{"compound": "tetragonal AgCu3", "space_group": "P4/mmm", "system": "neutral silver vacancy, 32-atom cell, Cu-rich growth conditions", "method": "GGA-PBEsol", "formation energy [eV]": 1.2}
{"compound": "AuO", "space_group": "C2/c", "system": "neutral Au vacancy (next to 4 O), 32-atom cell, O-rich", "method": "GGA-PBEsol", "formation energy [eV]": 1.1}
{"compound": "AuInSn", "space_group": "F-43m", "system": "neutral He interstitial, 24-atom cell, from the pure elements", "method": "HSE06 hybrid DFT", "remark": "doubtful: it includes the strain energy of another functional's geometry", "formation energy [eV]": 0.5}
{"compound": "Mg4Y5Ag", "space_group": "P4/mmm", "system": "neutral Mg vacancy (8-fold site), 40-atom cell, from the pure elements", "method": "r2SCAN meta-GGA", "formation energy [eV]": 1.7}
{"compound": "rhombohedral Cd7Se6Te", "space_group": "R3m", "system": "neutral cadmium vacancy (site 7 of 7), 42-atom simulation cell, with respect to the elemental phases", "method": "LAK", "remark": "doubtful: it includes the strain energy of another functional's geometry", "formation energy [eV]": 3.8}
{"compound": "hexagonal Au7Cu2", "space_group": "P-62m", "system": "neutral copper vacancy, 27-atom cell, Au-rich growth conditions", "method": "HSE06 hybrid DFT", "remark": "doubtful: it includes the strain energy of another functional's geometry", "formation energy [eV]": 0.5}
{"compound": "monoclinic Ga5AlNP5", "space_group": "Pm", "system": "neutral phosphorus vacancy (site 5 of 5), 24-atom simulation cell, with respect to the elemental phases", "method": "PBEsol+D3", "remark": "doubtful: it includes the strain energy of another functional's geometry", "formation energy [eV]": 3.1}
{"compound": "cubic ScRhPtZn", "space_group": "F-43m", "system": "neutral rhodium antisite on the platinum site, 32-atom simulation cell, with respect to the elemental phases", "method": "DFT-LDA", "remark": "doubtful: it includes the strain energy of another functional's geometry", "formation energy [eV]": 0.3}
{"compound": "triclinic Sn4Ge3", "space_group": "P1", "system": "neutral germanium vacancy (site 6 of 6), 28-atom cell, Sn-rich growth conditions", "method": "vdW-DF2", "remark": "doubtful: it includes the strain energy of another functional's geometry", "formation energy [eV]": 0.3}
{"compound": "Ru3CoRh2Al6", "space_group": "Cmmm", "system": "neutral Ru vacancy (site 2 of 2), 36-atom cell, from the pure elements", "method": "GGA-PBEsol", "remark": "doubtful", "formation energy [eV]": 1.9}
{"compound": "monoclinic ordered MoS0.75Se0.5Te0.75", "space_group": "Pm", "system": "neutral sulfur antisite on the tellurium site (site 3 of 3), 24-atom simulation cell, with respect to the elemental phases", "method": "HSE06 hybrid DFT", "remark": "doubtful: it includes the strain energy of another functional's geometry", "formation energy [eV]": -0.8}
{"compound": "hexagonal W2MoCrN4", "space_group": "P-6m2", "system": "neutral carbon at an interstitial site, 32-atom simulation cell, with respect to the elemental phases", "method": "PET-MAD-S 1.6 (machine-learned potential)", "formation energy [eV]": 2.9}
{"compound": "trigonal LuRhSn", "space_group": "P31m", "system": "neutral rhodium antisite on the tin site, 27-atom simulation cell, with respect to the elemental phases", "method": "SevenNet-0 (machine-learned potential)", "formation energy [eV]": 0.6}
{"compound": "tetragonal BaMg2AgIn", "space_group": "I4mm", "system": "neutral magnesium vacancy, 45-atom simulation cell, with respect to the elemental phases", "method": "HSE06 hybrid DFT", "remark": "doubtful: it includes the strain energy of another functional's geometry", "formation energy [eV]": 1.0}
{"compound": "FePtPdCu", "space_group": "I-4m2", "system": "neutral Pd vacancy, 32-atom cell, from the pure elements", "method": "mBEEF", "remark": "doubtful: it includes the strain energy of another functional's geometry", "formation energy [eV]": 2.0}
{"compound": "orthorhombic Rb2As3", "space_group": "Fmmm", "system": "neutral oxygen at an interstitial site, 30-atom cell, Rb-rich growth conditions", "method": "r2SCAN meta-GGA", "formation energy [eV]": -2.0}
{"compound": "monoclinic ordered Mg0.4Cd0.4Hg0.2Te", "space_group": "C2", "system": "neutral tellurium vacancy (next to 1 Cd, 1 Hg and 2 Mg), 30-atom simulation cell, with respect to the elemental phases", "method": "r²SCAN+D3(BJ)-ATM+SOC", "remark": "doubtful: it includes the strain energy of another functional's geometry", "formation energy [eV]": 2.6}
{"compound": "orthorhombic ordered TaW0.75Mo0.25", "space_group": "Pmmm", "system": "neutral tungsten vacancy (site 2 of 2), 32-atom simulation cell, with respect to the elemental phases", "method": "r²SCAN+SOC", "remark": "doubtful: it includes the strain energy of another functional's geometry", "formation energy [eV]": 3.4}
{"compound": "HfTaSSe3", "space_group": "P3m1", "system": "neutral Ta-on-Hf antisite, 24-atom cell, from the pure elements", "method": "mBEEF", "remark": "doubtful: it includes the strain energy of another functional's geometry", "formation energy [eV]": 1.9}
{"compound": "tetragonal Zr5Ag", "space_group": "P4/mmm", "system": "neutral zirconium vacancy (site 1 of 3), 24-atom cell, Ag-rich growth conditions", "method": "r²SCAN+rVV10", "formation energy [eV]": 2.4}
{"compound": "ScPt2Zn", "space_group": "I4/mmm", "system": "neutral Sc vacancy, 32-atom cell, from the pure elements", "method": "r²SCAN+rVV10", "formation energy [eV]": 3.7}
{"compound": "Au3Ag7Zn", "space_group": "P3", "system": "neutral Zn-on-Ag antisite (next to 9 Ag and 3 Au), 33-atom cell, from the pure elements", "method": "r²SCAN+SOC", "remark": "doubtful: it includes the strain energy of another functional's geometry", "formation energy [eV]": -0.2}
{"compound": "triclinic MgCu2Zn10", "space_group": "P-1", "system": "neutral copper vacancy, 26-atom simulation cell, with respect to the elemental phases", "method": "r2SCAN meta-GGA", "formation energy [eV]": 0.6}
{"compound": "Pt2Pd", "space_group": "I4/mmm", "system": "neutral Pt vacancy, 27-atom cell, Pd-rich", "method": "HSE06 hybrid DFT", "remark": "doubtful: it includes the strain energy of another functional's geometry", "formation energy [eV]": 1.0}